DFT results

At the PBEsol + Boltzmann transport with a constant mean free path level, Heusler Ni$_2$ZnGe (r2SCAN lattice parameters and atomic positions) (remark: not checked against measurements) shows a transverse orbital magnetoresistance Δρ/ρ (averaged over three axes, with field times mean free path at 100 T nm) of 0.44 %, a transverse orbital magnetoresistance Δρ/ρ (averaged over three axes, with field times mean free path at 1000 T nm) of 15 %, a longitudinal orbital magnetoresistance Δρ/ρ (averaged over three axes, with field times mean free path at 100 T nm) of 0.13 % and a longitudinal orbital magnetoresistance Δρ/ρ (averaged over three axes, with field times mean free path at 1000 T nm) of 5.6 %. At the r²SCAN with semicore states level, an In atom (bonded to 6 O at 2.11 to 2.41 Å) in amorphous phase of In-Ga-Zn-O with 4:2:3 cation stoichiometry (quenched, defect-free, sample ID 6) (remark: such values missed their lab check, which had only other elements; a learned potential made the glass) shows a quadrupole coupling C_Q of ¹¹⁵In of 239 MHz. At the r²SCAN+rVV10 level, Cr on Mo's site beside a vacancy of Te in free-standing monolayer 2H-MoTe2 (remark: not checked against measurements) shows a formation energy when neutral (from bcc Cr, bcc Mo and solid Te) of 2.68 eV. According to ωB97M-V//ωB97X-D3(BJ), gaseous AlMe(OtBu) (name: (tert-butoxo)(methyl)aluminium) has a change in the cation's energy on relaxing from the neutral's geometry of -0.90 eV and a change in the anion's energy on relaxing from the neutral's geometry of -0.27 eV. At the HSE06 hybrid DFT level, a hydrogen–nitrogen defect pair ($\mathrm{H_{i}}$–$\mathrm{N_{O}}$) in monoclinic zirconium dioxide (charge +1, spin 1/2, on the O site with 3 Zr at a mean 2.09 Å, about C1 symmetry, nucleus: O with 3 Zr at 2.05 to 2.20 Å, 2.64 Å from the atom with the most spin) (remark: this charge is never the stable one) shows an isotropic ¹⁷O hyperfine coupling a of -18.3 MHz, an axial ¹⁷O hyperfine coupling b (A∥ = a + 2b) of -10.7 MHz, a net spin on the atom (in its Voronoi cell) of 0.063 electrons, a net s spin on the atom (in its PAW sphere) of 0.003 electrons and a net p spin on the atom (in its PAW sphere) of 0.055 electrons. At the RPBE ΔSCF on r²SCAN+rVV10 geometries level, a Ru atom (in C8H10O2Ru; bonded to 6 C, and to W of the surface) of the adsorbed product of the step Ru(dmbd)(CO)3 → Ru(dmbd)(CO)2* + CO* (dmbd = 2,3-dimethylbutadiene) on uncovered (110) face of tungsten (adsorbed at an areal density of 0.88/nm²) (remark: not checked against measurements; the product may have lower forms; less sure for a transition metal in a compound) shows a core-level Ru 3d5/2 binding-energy shift (relative to Ru bonded to 7 C in gaseous Ru(dmbd)(CO)3, after adding the adsorbate-free surface's work function) of -2.59 eV. According to optB88-vdW//rev-vdW-DF2, CCHCCHCHCC on Ru(0001) (remark: the same calculation in rev-vdW-DF2 missed its lab check) has a formation energy (against CH4(g) and H2(g)) of 7.32 eV. At the r²SCAN ΔSCF level, an O atom (of a hydroxyl; neighbours Ga at 2.02 Å (which has 5 O), Zn at 2.07 Å (4 O), In at 2.48 Å (6 O); H at 0.979 Å; 0.98 Å from the defect) at interstitial H (charge +1; as a hydroxyl; nearest metals Ga at 2.5 Å, Zn at 2.6 Å, In at 2.8 Å, In at 2.8 Å and In at 3.0 Å) in amorphous In-Ga-Zn oxide (In:Ga:Zn = 2:2:1) (remark: a learned potential made the glass; without the cell's charged background, about 0.2 eV higher per unit of positive charge) shows a core-level O 1s binding-energy shift (relative to its element's mean in the defect-free film) of 1.70 eV.